Computed values

isolated neutral Al–Pb atom pair, lowest-lying state found, unrestricted orbitals by scalar-relativistic Hartree-Fock (remark: unlike r2SCAN's) => twice the total spin projection (2S_z) at 2 Å 3
Si–O scission (cluster: Si(OSiH₃)₂(CH₃)-OSiH₃, model for: low-k SiCOH, etchant: aq. HF with H₃O⁺), 3 more waters included explicitly, 1 mol dm⁻³ etchant with its components already associated, proceeds directly with no adduct by r2SCAN-D4/SMD//B3LYP-D4 (remark: this method missed its lab check; the change with temperature is unreliable) => log₁₀(k_TST/s⁻¹) per bond (80 °C, [preassociated etchant] = 1 M) -1.0
single Ru adatom at a B step of stepped Ru(0001) (triangular microfacet, every third step-edge site being Zn) by transition-state theory on PBEsol (remark: the same calculation in r2SCAN+rVV10 missed its lab check on barriers; functionals disagree on its spin; the added element's arrangement is assumed) => single-path rate of adatom descent at the step via the hopping mechanism at 25 °C 0.030 s⁻¹, single-path rate of adatom descent at the step via the hopping mechanism at 100 °C 19 s⁻¹, single-path rate of adatom descent at the step via the hopping mechanism at 250 °C 31000 s⁻¹, single-path rate of adatom descent at the step via the hopping mechanism at 400 °C 1.8e+06 s⁻¹
O vacancy with 2 added F atoms near the amorphous SiO₂/amorphous InGaZnO₄ interface, 2.2 angstroms inside the InGaZnO₄ (amorphous) from interface 1 by r2SCAN meta-GGA (remark: one site in one model; a lower structure may be missing; not checked against measurements) => interstitial-F binding energy (positive if bound) relative to 2 separate F_i 5.1 Å into amorphous InGaZnO₄, Fermi energy at the a-InGaZnO₄ VBM 0.64 eV, binding energy relative to 2 separated F interstitials 5.1 Å deep in amorphous InGaZnO₄ (positive for binding), with the Fermi level at the a-InGaZnO₄ midgap 2.70 eV, binding energy relative to 2 separated F interstitials 5.1 Å deep in amorphous InGaZnO₄ (positive for binding), with the Fermi level at the a-InGaZnO₄ CBM 2.70 eV
gas-phase reaction GeF4 + NH3 → GeF3(NH2) + HF by transition-state theory on ωB97M(2)//PBE0-D3(BJ) (remark: not checked against measurements; the barrier from the reactants' complex may be much higher) => log10 k_eff (s⁻¹) per molecule at 100 Pa co-reactant pressure and 200 °C -1.9, log10 k_eff (s⁻¹) per molecule at 100 Pa co-reactant pressure and 300 °C -1.1, log10 k_eff (s⁻¹) per molecule at 100 Pa co-reactant pressure and 400 °C -0.4
free-standing α-Al₂O₃(101̄0) thin film (corundum, R3̄c, 13 cation layers), bare slab, Miller indices for a 4.8 × 4.8 × 13.0 Å cell by r2SCAN+rVV10 (remark: not checked against measurements) => surface energy σ (mean of both faces) 2.66 J m⁻², energy relative to the bulk α (corundum, R-3c) phase 393.0 meV per cation, magnitude of the vacuum potential step across the slab 0.00 eV
5-layer stack of WSe2 in AbA BcB CaC AbA BaB stacking, stacking listed bottom to top, anions in uppercase by r2SCAN+rVV10 (remark: not checked against measurements) => CBM energy at 0.53 of the distance from Γ to K, referenced to the top-surface vacuum level -3.879 eV, contribution of layer 1 from the bottom to the conduction band minimum 24 %, contribution of layer 2 from the bottom to the conduction band minimum 37 %, contribution of layer 3 from the bottom to the conduction band minimum 25 %, contribution of layer 4 from the bottom to the conduction band minimum 11 %, contribution of layer 5 from the bottom to the conduction band minimum 4 %
perovskite superlattice with SrTiO₃ and SrHfO₃ layered parallel to the (001) plane, alternating 1 and 1 cation planes, zero stress by DFT (PBEsol) (remark: not checked against measurements) => formation energy relative to 0.5 perovskite SrTiO₃ + 0.5 perovskite SrHfO₃ 59.3 meV per formula unit